Computed values

PBEsol run on ordered TaSi₀.₇₅Ge₀.₂₅ (space group Pmmm), under 10 GPa finished: calculated density = 12.26 g/cc, average nearest-neighbor distance = 2.549 Å, mean bond length between the Ta site and its 12 nearest neighbours = 2.795 Å
PBEsol run on ordered Cd₀.₅Zn₀.₅ (space group Fd3̄m) finished: calculated density = 8.177 g/cc, average nearest-neighbor distance = 2.862 Å, lattice constant a = 6.610 Å, mean bond length between the Cd site and its 8 nearest neighbours = 2.862 Å